Computed values

formula & space group & case & method & remark & result \\
\hline
AuSnBi & F-43m & - & DFT-PBEsol & doubtful & electronic density of states near the Fermi level (within about 0.2 eV) 0.378 states/eV per atom \\
Y$_2$Se$_2$Te & Immm & - & DFT-PBEsol & - & conduction-band effective mass 0.35 mₑ \\
Zr$_5$Mo & C2/m & (001)-plane biaxial strain: -1.2% & DFT-PBEsol & - & electronic density of states near the Fermi level (within about 0.2 eV) 1.283 states/eV per atom; ΔE vs. the undeformed cell 3.247 meV atom⁻¹; direction-averaged in-plane stress σ$_{ip}$ (positive for tension) -2.055 GPa \\
Cs$_4$TlBr$_5$ & I4 & under biaxial strain of +1% in the (001) plane, other dimensions fixed & DFT-PBEsol & without LO-TO splitting & highest phonon wavenumber at q = 0 (without LO–TO splitting) 81 1/cm \\
InAl$_3$As$_2$Sb$_2$ & R3m & with the lattice vectors of InAl$_3$P$_2$Sb$_2$ & DFT-PBEsol & without LO-TO splitting & highest phonon wavenumber at q = 0 (without LO–TO splitting) 376 1/cm \\
Zr$_4$Ti$_4$SiGe$_3$ & I4mm & - & TM & doubtful: it includes the strain energy of another functional's geometry & formation enthalpy -0.87 eV per atom \\
MgCd5S3Se3 & P3m1 & - & DFT-PBEsol & - & cell volume per atom 26.0 A^3/atom \\
Hf2NbIrO8 & Cmm2, #35 & - & PET-OMAD-S (machine-learned potential) & - & cell volume per atom 11.8 A^3/atom \\
YAlCO & R$\bar{3}$m & - & DFT-HSE06 & - & formation enthalpy -1.78 eV per atom \\
Mg$_2$TiO$_4$ & P$\bar{3}$m1 & - & DFT-HSE06 & - & cell volume per atom 11.3 A^3/atom \\
CdZn$_3$Sn$_2$O$_8$ & R$\bar{3}$m & - & DFT-r2SCAN & - & calculated minimum vertical band gap 0.925 eV \\
SiGe & P-3m1 & - & BEEF-vdW & doubtful: the gap is so narrow that the bands may be crossed or inverted & calculated minimum vertical band gap 0.092 eV \\
In3Ga3SSe5 & Cm & +0.5% biaxial strain in the (001) plane & r2SCAN+D3(BJ) & - & lowest ω$_{opt}$(Γ) (< 0 if imaginary) 46.75 1/cm \\
NbIn & P2$_1$/m & - & DFT-PBEsol & - & electronic density of states near the Fermi level (within about 0.2 eV) 0.435 states/eV per atom; mean carrier speed at the Fermi energy 3.842 10⁵ m/s; direction-averaged Drude plasma frequency 3.238 eV; orientationally averaged ρλ figure of merit 23.09 10⁻¹⁶ Ω m² \\
CdInPSe & R3m & - & B3PW91 & - & calculated bandgap 1.60 eV \\
SnGeSb$_2$S$_5$ & R3m & - & rVV10 & - & lowest ω$_{opt}$(Γ) (< 0 if imaginary) 28.48 1/cm \\